Simulation summary

formula, case, functional, remark, highest overall energy barrier for domain-wall motion past the defect in the easier direction [eV], overall migration barrier of the domain wall past the defect in the harder direction [eV]
interstitial O at the 180° domain wall on (010) in polar orthorhombic (Pca21) Hf0.5Zr0.5O2, "Pbca-like wall with tetragonal mode reversed and polar layers in registry, layered cation order along c, q = -2, defect at (0.5, 0, 1) in the nonpolar parent cell, one defect per 53 Å² of wall, wall motion with O passing through the cation plane", PBEsol on r²SCAN+rVV10 geometries, "not checked against measurements; the defect partly reverses its neighbours; the defect changes its form as the wall passes; a layer can be half reversed, so the wall's places are only nominal; the extra O can hold its layer partly reversed; a lower path may be missing; uncorrected for its images' field, which can attract the wall", 0.935, 0.948